HSE06 run on MnCoNiCd in No. 216 finished: incompressibility = 36 GPa
r²SCAN run on MgCuNi2C in No. 123 finished: incompressibility = 173 GPa
LDA run on CsScS2 in No. 194 finished: incompressibility = 56 GPa
PBEsol run on ordered ZnAl0.5In1.5O4 in No. 166 finished: incompressibility = 157 GPa
LDA run on ordered Hg0.5Cd0.5Se0.75Te0.25 in No. 115 finished: incompressibility = 55 GPa
PBEsol run on Ga3PAsSb in No. 21 finished: incompressibility = 66 GPa
PET-MAD-S 1.6 (machine-learned potential) run on BaSrLi in No. 107 finished: incompressibility = 11 GPa
PBEsol run on FeCo3Mn4 in No. 229 finished: incompressibility = 231 GPa
PET-MAD-S 1.6 (machine-learned potential) run on AgPbSeI in No. 160 finished: incompressibility = 37 GPa
Stillinger-Weber (force field) run on Cd3Hg3Se2Te4 in No. 8 finished: incompressibility = 46 GPa
SevenNet-0 (machine-learned potential) run on BaRhCoP2 in No. 119 finished: incompressibility = 70 GPa
PBEsol run on BaCaZn in No. 107 finished: incompressibility = 20 GPa
HSE06 run on ordered NaBeAs0.25P0.75 in No. 44 finished: incompressibility = 53 GPa
PET-MAD-S 1.6 (machine-learned potential) run on Ag2PbSeTe2 in No. 36 finished: incompressibility = 40 GPa
HSE06 run on Mg3Au2Cu in No. 65 finished: incompressibility = 79 GPa
rVV10 run on ordered HfSe2Br1.5Cl0.5 in No. 1 finished: incompressibility = 26 GPa
PBEsol run on ordered CsLi2P0.5Sb0.5 in No. 25 finished: incompressibility = 19 GPa
PBEsol run on HfPd2P2 in No. 164 finished: incompressibility = 167 GPa
PBEsol run on YSc3Cu4 in No. 123 finished: incompressibility = 92 GPa
r²SCAN run on wurtzite InAs in P63mc finished: incompressibility = 58 GPa; vs experiment: InAs (zincblende, F-43m): bulk modulus = 60 GPa
PBEsol run on Ti3Ta2NbFe3Ru3 in No. 35 finished: incompressibility = 227 GPa
HSE12s run on CaSc2Ni3 in No. 123 finished: incompressibility = 76 GPa
PBEsol run on YLiSe2 in No. 164 finished: incompressibility = 42 GPa
PBEsol run on CaRhSi in No. 129 finished: incompressibility = 78 GPa
HSE06 run on HfNbCu in P4/nmm finished: incompressibility = 138 GPa
SevenNet-l3i5 (machine-learned potential) run on Sr2Pd2FeRuGe4 in C222 finished: incompressibility = 73 GPa
r²SCAN run on LuSi2NbO8 in No. 119 finished: incompressibility = 221 GPa
PBEsol run on Ca3Al2GaSi2NbO14 in No. 5 finished: incompressibility = 108 GPa
SevenNet-l3i5 (machine-learned potential) run on Cs2POF5 in No. 107 finished: incompressibility = 16 GPa
PET-OMat-S (machine-learned potential) run on MnIr2Al3 in No. 123 finished: incompressibility = 166 GPa
BEEF-vdW run on TiPtSSe3 in No. 6 finished: incompressibility = 21 GPa
PET-OMat-S (machine-learned potential) run on Ba2Al3Sn in No. 25 finished: incompressibility = 36 GPa